{"formula": "trigonal NiCuAl4", "sg": "No. 156", "case": "Si substitutional on Al (Si_Al) (next to 3 Ni), substitution level 1/16", "xc": "r2SCAN", "ΔE_sub [eV]": 0.3}
{"formula": "CuPt-ordered In0.5Ga0.5P (11-20) surface", "sg": "No. 160", "case": "4.0 Å thin film", "xc": "HSE06@PBE", "valence band maximum below the vacuum level [eV]": 5.9}
{"formula": "orthorhombic ordered SnS0.5Se0.5", "sg": "No. 38", "case": "free-standing 2D crystal, thickness 1 layer", "xc": "LDA", "remark": "doubtful", "valence band maximum below the vacuum level [eV]": 4.4}
{"formula": "Sn2ZrPtS4Se4", "case": "neutral antisite Sn on the Se sublattice (Sn_Se) (next to 1 Pt and 2 Sn) in a sheet, periodic cell with 36 atoms", "xc": "PBE", "remark": "doubtful", "EA [eV]": 5.3}
{"formula": "MoN", "sg": "P63/mmc", "case": "neutral Mo vacancy (site 1 of 2), under -1% of biaxial strain in the (0001) plane, 32-atom cell, Mo-rich", "xc": "PET-MAD-S 1.6 (machine-learned potential)", "defect formation enthalpy ΔHf [eV]": 0.4}
{"formula": "rhombohedral PtAu", "sg": "No. 166", "case": "neutral N interstitial defect (N_i), periodic cell with 32 atoms", "xc": "r2SCAN", "average DOS within approximately ±0.4 eV of the Fermi level [states/eV per atom]": 0.511}
{"formula": "Zn2Ge2AsP3", "sg": "C2", "xc": "PBE", "E_f [eV/atom]": -0.2}
{"formula": "tetragonal PbWS4 (001) surface", "sg": "No. 88", "case": "3.9 Å thin film", "xc": "LDA", "EA [eV]": 5.0}